Calculated properties

Within r2SCAN, an In atom (with a share of the trapped electrons; neighbours O at 2.12, 2.20, 2.30 and 2.44 Å; nearest metal Zn at 2.60 Å; 1.69 Å from the defect) at an O vacancy (charge 0; the missing O was bonded to 1 In, 1 Ga and 1 Zn; nearest metals Zn at 1.7 Å, In at 1.7 Å, Ga at 2.8 Å, In at 3.1 Å and Ga at 3.3 Å) in amorphous InGaZnO4 of low density (5.24 g/cm³) (remark: not checked against measurements; a learned potential made the glass; with the core hole its sign may differ) is found to have an initial-state In 1s core-level shift (CLS) from the mean In binding energy in the defect-free film of 0.06 eV and an In 1s binding energy shift in the initial-state approximation, relative to the same atom without the defect of -0.02 eV. The reaction MoCl5 → MoCl4* + Cl* at a full inhibitor layer of butanethiol (bound by BuSH + OH* → C4H9S* + H2O; 4.1 per nm²), less one molecule per cell, on model native oxide of W: a-WO₃, 4.1 OH nm⁻² (1.46 nm² periodic slab model) was studied in rev-vdW-DF2//r2SCAN+rVV10 (remark: not checked against measurements; a product has no bond to the surface, and might desorb; one patch of a glass that a learned potential made), where its reaction energy from the separated reactants to the adsorbed products equals -1.12 eV. Within PBEsol (partly with r2SCAN force constants) + T-matrix and Boltzmann transport, an iron interstitial in zinc-blende GaAs in No. 216 (defect charge +1, spin moment 3 μB, phonon-electron scattering not included) (remark: the same calculation in r2SCAN missed its lab check on dopants that give free carriers; the defect's scattering is probably a little low; leaves out scattering by the defect's spin or reorientation; rough, as an atom is too loosely held to be harmonic; sensitive to a small gap between the defect's levels) is found to have a defect density required to reduce the lattice thermal conductivity by 10% at room temperature of 4.6e+18 cm^-3 and a defect density required to reduce the lattice thermal conductivity by 50% at room temperature of 9.3e+19 cm^-3. An O atom (neighbours Zn at 1.93 Å (which has 4 O), Zn at 2.03 Å (4 O), Zn at 2.05 Å (4 O), In at 2.22 Å (6 O)) in amorphous In-Zn mixed oxide with a molar In-to-Zn ratio of 2:1 (quenched, defect-free, sample ID 1) was studied in r2SCAN (remark: not checked against measurements; a learned potential made the glass), where its initial-state O 1s core-level shift (CLS) from the mean O binding energy in the defect-free film equals 0.02 eV.